{"formula": "diffusion of the Al self-interstitial along the Σ11 (113)[1-10] symmetric tilt grain boundary in L12 Al3Sc", "xc": "DFT (PBEsol)", "remark": "not checked against measurements", "segregation energy from the same defect in bulk Al3Sc (negative if bound) [eV]": -1.48}